At the DFT (PBE) level, TbV2B2 (Fddd) shows a formation energy per atom of -0.1 eV per atom. At the BLYP level, Au2ZnHfS4 (I-42m) (remark: doubtful: it includes the strain energy of another functional's geometry) shows a formation energy per atom of -0.6 eV per atom. At the DFT (PBE) level, Ga2AsSb (R3m) shows a formation energy per atom of -0.2 eV per atom. At the DFT (LDA) level, LaCo3B4O12 (R32) (remark: doubtful: it includes the strain energy of another functional's geometry) shows a formation energy per atom of -2.2 eV per atom. At the LAK level, CdHgSSe (R3m) shows a formation energy per atom of -0.5 eV per atom. At the PBE+D3(BJ) level, Sb2OS2 (P4/nmm) shows a formation energy per atom of -0.7 eV per atom. At the r²SCAN+rVV10 level, SrBaRu2O6 (I-42m) (remark: doubtful: it includes the strain energy of another functional's geometry) shows a formation energy per atom of -2.1 eV per atom. At the DFT (PBEsol) level, Hg4SSeTe2 (Pmm2) (remark: doubtful: it includes the strain energy of another functional's geometry) shows a formation energy per atom of -0.1 eV per atom. According to r²SCAN+D3(BJ), Ga8Se5S3 (P3m1) (remark: doubtful: it includes the strain energy of another functional's geometry) has a formation energy per atom of -0.7 eV per atom. According to DFT (PBEsol), ScGa3Al4N8 (Cm) has a formation energy per atom of -1.2 eV per atom. According to DFT (r2SCAN), HfMoN2 (P-3m1) (remark: doubtful: it includes the strain energy of another functional's geometry) has a formation energy per atom of -1.0 eV per atom. According to DFT (PBE), KTlI2 (P4/mmm) has a formation energy per atom of -1.1 eV per atom. At the MACE-MPA-0 (machine-learned potential) level, ScB3N4 (P-43m) shows a formation energy per atom of -0.7 eV per atom. According to MACE-MPA-0 (machine-learned potential), Mg3ZnS4 (P3m1) has a formation energy per atom of -1.3 eV per atom. At the DFT (PBE) level, Ti2TaRh6Pt3 (Pmm2) (remark: doubtful: it includes the strain energy of another functional's geometry) shows a formation energy per atom of -0.7 eV per atom. At the DFT (LDA) level, PbMn2SeTe2 (Imm2) (remark: doubtful: it includes the strain energy of another functional's geometry) shows a formation energy per atom of 0.2 eV per atom. At the PET-OMat-S (machine-learned potential) level, InScNP (P3m1) shows a formation energy per atom of -0.7 eV per atom. According to DFT (PBEsol), Hf2ZrTi3N6 (Cm) has a formation energy per atom of -1.9 eV per atom. At the DFT (PBE) level, PbGa5P4 (R3m) shows a formation energy per atom of -0.3 eV per atom. According to PBE+D3(BJ), CdSn3O4 (Pmm2) has a formation energy per atom of -1.2 eV per atom. According to DFT (PBEsol), YGaSb2 (C2221) has a formation energy per atom of -0.7 eV per atom. At the PBE+U level, CsBiV2O7 (Pmc2_1) shows a formation energy per atom of -2.2 eV per atom. At the DFT (LDA) level, ZrTiN2 (R-3m) shows a formation energy per atom of -2.1 eV per atom. According to DFT (PBEsol), SnGe4SeTe4 (Cm) has a formation energy per atom of -0.2 eV per atom. At the DFT (LDA) level, PdNi3Si4 (Pm) (remark: doubtful: it includes the strain energy of another functional's geometry) shows a formation energy per atom of -0.6 eV per atom. At the DFT (PBEsol) level, In3NPAs (P3m1) (remark: doubtful: it includes the strain energy of another functional's geometry) shows a formation energy per atom of 0.0 eV per atom. At the SevenNet-0 (machine-learned potential) level, orthorhombic perovskite CdSnO3 shows a formation energy per atom of -1.5 eV per atom. At the DFT (PBEsol) level, cubic perovskite SrTaO3 (Pm-3m) shows a formation energy per atom of -3.0 eV per atom. According to DFT (PBE), MnFe2Co4Ni5 (Pmm2) has a formation energy per atom of 0.0 eV per atom. At the PET-OMat-S (machine-learned potential) level, SnC (P3m1) shows a formation energy per atom of 0.8 eV per atom. According to DFT (PBE), SrSnTe3 (P6_3/mmc) has a formation energy per atom of -0.5 eV per atom. According to revTPSS, TaMo2GeSi5 (Cm) (remark: doubtful: it includes the strain energy of another functional's geometry) has a formation energy per atom of -0.6 eV per atom.